Simulation summary

Task: estimate the r²SCAN result for Mn4ZnGa3Ge4 in Amm2.
Answer: theoretical band gap 0.00 eV

Q: What does PBE0 give for Cd2Hg2ZnS5 in No. 119?
A: The theoretical band gap is 2.14 eV.

Task: estimate the SOGGA result for TaNb2Pt3Al6 in No. 65.
Answer: theoretical band gap 0.00 eV

Task: estimate the r²SCAN result for K4LiI5 in R-3m.
Answer: theoretical band gap 4.48 eV

Q: What does HISS give for SrRu2GeAs in No. 107 (+3% biaxial strain in the (001) plane, other dimensions held)?
A: The theoretical band gap is 0.00 eV.

Task: estimate the HSE result for silver plumbite in No. 15.
Answer: theoretical band gap 2.28 eV

Task: estimate the HSE result for ScCuSi in No. 194 (+1.6% biaxial strain in the (0001) plane, other dimensions held).
Answer: theoretical band gap 0.00 eV

Task: estimate the r²SCAN result for Cd2HgSTe2 in No. 44.
Answer: theoretical band gap 0.48 eV

Q: What does LDA give for Ta3NbTi2C6 in No. 156?
A: The theoretical band gap is 0.00 eV.

Q: What does HSE give for tin disulfide in No. 205?
A: The theoretical band gap is 0.83 eV.
Experiment gives SnS2 (hexagonal, P-3m1) a band gap of 2.3 eV.

Task: estimate the LDA result for lanthanum indate in No. 167.
Answer: theoretical band gap 3.11 eV

Q: What does GW (G0W0 from HSE06) give for K2AlH5 in No. 123?
A: The theoretical band gap is 5.07 eV.